When one Ne atom in amorphous Si3N4 (at one cell's bottleneck, in a ring of 5 Si and 5 N atoms, centred 1.28 Å from the nearest atom of the undisturbed glass, closest contact Ne to Si 2.08 Å) is calculated with r2SCAN+rVV10 (remark: not checked against measurements; a learned potential made the glass; bonds of the glass change), the barrier to permeation (highest point of the easiest path through the glass, relative to the free gas) is 4.47 eV, the barrier to diffusion (highest point of the easiest path through the glass, relative to the lowest site) is 4.40 eV and the zero-point correction to the barrier to permeation is 0.05 eV.

We ran r2SCAN meta-GGA on a Si dangling bond (backed by three O) near the interface of SiO2 on Si(001) (model 2) (2.6 Å into the amorphous SiO2 from interface 1) (remark: one site in one model; one charge is only metastable; its depth differs with its charge; the same calculation in HSE06 missed its lab check) and found that its transition level above valence band of Si (+1/0) is -0.35 eV.